monoclinic HfO2 in P21/c, Sr on Hf's site next to interstitial Cu, charge +2, spin 1/2, about C1 symmetry, nucleus: Cu with 4 O at 1.81 to 1.83 Å and 2 Hf at 2.58 to 2.59 Å, part of the defect, 3.7 Å from the atom with the most spin / DD-PBE0 on HSE06 geometries (remark: transition-metal guests' couplings missed their lab check) / isotropic hyperfine coupling constant a_iso for ⁶³Cu: -0.51 MHz / ⁶³Cu anisotropic hyperfine constant b (A∥ = a + 2b): -0.28 MHz
MgO in Fm-3m, Cu on Mg's site, charge 0, spin 1/2, about D4h symmetry, nucleus: Cu with 6 O at 2.03 to 2.16 Å, part of the defect and with the most spin / PBEsol on HSE06 geometries (remark: transition-metal guests' couplings missed their lab check; much of the isotropic part may be the PAW potential's error; the orbital term is left out, and may be large) / isotropic hyperfine coupling constant a_iso for ⁶³Cu: -174 MHz